formula & space group & system & method & remark & result \\
\hline
4H-CSi & - & oxygen–phosphorus complex (O_C–P_Si), in its lowest form at each charge & HSE06 & not checked against measurements & lowest of the three principal elastic dipole components, charge +1, Fermi level pinned to the VBM (positive = lattice dilation) -9.9 eV; P2 (principal elastic dipole components ordered P1 ≤ P2 ≤ P3, positive = expansive), q = +1, EF = E_VBM -4.3 eV; largest principal elastic dipole component, q = +1, Fermi level referenced to and set at the VBM (positive sign for lattice dilation) 16.7 eV \\
amorphous In-Ga-Zn oxide (In:Ga:Zn = 4:2:3) & - & O atom (bonded to 2 In and 2 Ga at 1.94 to 2.25 Å), defect-free, quenched sample 2 & r2SCAN & such values missed their lab check; a learned potential made the glass & nuclear quadrupole coupling constant C_Q of ¹⁷O 3.64 MHz; ηQ 0.32 \\
Rh2Si & Pnma & (101) surface, outer planes as cut: Rh/Rh/Si/Rh at depths of 0.0/0.8/1.2/1.4 Å, axes: 5.5 × 3.9 × 7.4 Å & optB88-vdW//rev-vdW-DF2 & not checked against measurements & surface formation energy (at mid-range chemical potentials) 2.4 J/m² \\
Al & Fm-3m & N interstitial at the (111) coherent twin boundary & PBEsol on rescaled r2SCAN geometries (VASP) & not checked against measurements & segregation energy at the lowest-energy site in the fault (negative = bound) -0.009 eV \\
reaction Mo((CH3)3CN)2(N(CH3)2)(NH)* + H* → Mo((CH3)3CN)2(NH)* + HN(CH3)2* on Mo/N-terminated β-Mo2N(001) & - & - & r2SCAN+rVV10//rev-vdW-DF2 & the same calculation in rev-vdW-DF2 missed its lab check; the program warned about an electronic state; the saddle is only one stage's, and another may be higher; DFT didn't follow the whole path & Ea relative to separately adsorbed reactants 1.70 eV \\
the reaction Ti(N(CH3)2)2* + H* → Ti(N(CH3)2)* + HN(CH3)2* on Si/Ti-terminated C54-TiSi2(131) (axes a < b < c) & - & - & harmonic transition-state theory on RPBE//rev-vdW-DF2 & the saddle has no imaginary mode on a rigid slab; the surface itself rearranges; the saddle is only one stage's, and another may be higher; DFT didn't follow the whole path & log₁₀(k1/s⁻¹), forward step, per site with θ = 1 for each adsorbed reactant, T = 200 °C -4.4; log₁₀(k1/s⁻¹), forward step, per site with θ = 1 for each adsorbed reactant, T = 300 °C -1.6; log₁₀(k1/s⁻¹), forward step, per site with θ = 1 for each adsorbed reactant, T = 400 °C 0.5; log₁₀(k_−1/s⁻¹), reverse step, per site with θ = 1 for each reacting adsorbate, T = 300 °C 5.0 \\
the (11-20) twin boundary in WC-type MoP & - & - & RPBE & not checked against measurements & work of separation of the interface 3.61 J/m² \\
surface reaction cyclo[CCH2CHCHCHCHCHCH](ads) → cyclo[CCH2CCHCHCHCHCH](ads) + H(ads) on PtSi(011) (Si termination, b < a < c setting) & - & - & r2SCAN+rVV10//rev-vdW-DF2 & the same calculation in rev-vdW-DF2 missed its lab check & activation energy from the adsorbed reactant 1.66 eV \\
Ti in place of Hf at the 180° domain wall on (100) in polar orthorhombic (Pca21) Hf0.5Zr0.5O2 & - & with the tetragonal pattern reversed and the polar layers in register, cations ordered in planes that alternate along c, charge 0, defect at (0, 0, 0) of the non-polar parent's cell, one defect per 51 Å² of wall, wall moving with oxygen crossing the cation plane & r2SCAN on r2SCAN+rVV10 geometries & not checked against measurements & energy barrier for moving the defect-free domain wall over the same wall area 0.105 eV \\
gas-phase dissociative ionization e⁻ + BMe(OMe)2 → B(OMe)2 + CH3⁺ + 2 e⁻ & - & - & CCSD(T)//ωB97X-D3(BJ) & not checked against measurements & 0 K thermochemical threshold energy 14.32 eV \\
m-Hf0.5Zr0.5O2 (001) slab in vacuum (P21/c, 6 cation layers) & - & Hf and Zr in alternate planes, at +3% biaxial strain, bare & r2SCAN+rVV10 & not checked against measurements & surface formation energy (mean of both faces, relative to the equally strained crystal) 1.9 J/m²; E_rel (ref. bulk m-phase, P21/c, at zero strain) 651.9 meV per cation; energy of the equally strained parent crystal relative to the unstrained bulk monoclinic (P21/c) phase 81.1 meV per cation; absolute electrostatic potential energy difference between the vacuum regions on either side of the slab 0.02 eV \\
alpha-quartz O2Si & P3221 & magnesium–vacancy complex (Mg_Si–V_O), in its lowest form at each charge & r2SCAN & the supercell may bias an open shell's anisotropy; not checked against measurements & linear strain dependence of the formation energy under in-plane biaxial tension on (001), defect charge -1, Fermi level pinned at the valence band edge -92 meV/%; dE_f/dε for uniaxial stress ∥ [100] (ε > 0 in tension, q = -1, EF = E_VBM, min. over orientations) -66 meV/%; maximum strain derivative of the defect formation energy over orientations, uniaxial tension along [100], charge state -1, Fermi level at the VBM 1 meV/% \\
one adsorbed Mo atom on the bare (100) surface of TiN & - & - & RPBE & the same calculation in r2SCAN+rVV10 missed its lab check on barriers; the program warned about an electronic state; functionals disagree on its spin & lowest hopping diffusion barrier 0.387 eV \\
polar orthorhombic (Pca21) HfO2 with Y on 12.5% of the cation sites and Nb on 12.5% of the cation sites & - & stress-free, one quasi-random Hf24Y4Nb4O64 cell & LDA & not checked against measurements & calculated band gap (counting any defect levels) 3.0 eV \\
zinc-blende GeSi & F-43m & Hf on Ge's site & r2SCAN with HSE06 band edges & - & sole stable charge state 0.00 e \\
clean Ru(0001) surface & - & Cl atom (bonded to 3 Ru of the surface) of reacted AlMeCl2 (split into CH3AlCl (on Ru) and Cl (on Ru)), coverage 0.99 per nm² & RPBE ΔSCF on r2SCAN+rVV10 geometries & not checked against measurements; other products may be lower & core-level Cl 2p3/2 binding-energy shift (relative to Cl bonded to Al in gaseous AlMeCl2, after adding the adsorbate-free surface's work function) -2.04 eV \\
NbRh & P2/m & r2SCAN structure, axes b < a < c & PBEsol + Boltzmann transport with a constant mean free path & the same calculation in r2SCAN missed its lab check; the lattice has imaginary phonons at 295 K in one or more functionals & nH(295 K) from the magnitude of the mean Hall coefficient 10.9 ×10²² cm⁻³; μH(295 K) per nm of mean free path 0.739 cm² V⁻¹ s⁻¹ \\
reaction CCO* → CO* + C* on Ir(111) precovered with 3.9 CO per nm² & - & 1.03 nm² cell & harmonic transition-state theory on rev-vdW-DF2 & this method missed its lab check on clean surfaces' barriers & log10 k_fwd (s⁻¹) at 200 °C 6.0; log10 k_fwd (s⁻¹) at 300 °C 7.2; log10 k_fwd (s⁻¹) at 400 °C 8.0; log₁₀(k_−1/s⁻¹), reverse step, per site with θ = 1 for each reacting adsorbate, T = 300 °C 2.6 \\
gas-phase DEA reaction SiFI + e⁻ → SiI⁻ + F & - & - & B2GP-PLYP-D3(BJ)//ωB97X-D3(BJ) & not checked against measurements & 0 K thermochemical threshold energy 4.63 eV \\
tetragonal (P42/nmc) HfO2 with Ce on 6.25% of the cation sites & - & clamped to the polar phase's (111) plane at -2% biaxial strain, in its own lowest orientation, one quasi-random Hf30Ce2O64 cell & r2SCAN & not checked against measurements; the tetragonal cell is distorted, and is tetragonal only on average & calculated band gap (counting any defect levels) 2.4 eV \\
the aqueous conversion of [In(C6H5O2)(H2O)5]²⁺ (octahedral, singlet, ligand bound by 1 phenolic O, protonated at phenolic O) to [In(C6H5O2)(H2O)4]²⁺ (octahedral, singlet, ligand bound by 1 phenolic O and 1 phenolic OH, protonated at coordinated phenolic O) & - & balanced by liquid water; ligand, in any protonation state: catecholate & LC-ωPBE-D3(BJ)/SMD//B3LYP-D4 with no outer waters & not checked against measurements & standard Gibbs free energy change at 25 °C -9.8 kJ/mol \\
Rh & Fm-3m & slip by 1/6[11-2] on the (111) plane, under 2% compressive biaxial strain in the plane & RPBE on r2SCAN geometries & not checked against measurements & unstable stacking fault energy γ_usf with relaxation only normal to the slip plane 436 mJ/m²; generalized stacking fault energy (GSFE) at the end of the slip path, relaxed only normal to the fault plane 208 mJ/m² \\
gas-phase reaction AuMe3(vtms) → AuMe3 + SiMe3(vinyl) & - & vtms: vinyltrimethylsilane & CCSD(T)//PBE0-D3(BJ) & - & bond dissociation energy at 298 K (as an enthalpy) 86.0 kJ/mol \\
an isolated pair of neutral C and Ni atoms & - & lowest electronic state found, spin-unrestricted & scalar-relativistic LDA & unlike r2SCAN's & excess of α over β electrons at an interatomic distance of 0.7 Å 0.00; excess of α over β electrons at an interatomic distance of 0.8 Å 0.00; excess of α over β electrons at an interatomic distance of 0.9 Å 0.00; excess of α over β electrons at an interatomic distance of 1 Å 0.00; excess of α over β electrons at an interatomic distance of 1.1 Å 0.00 \\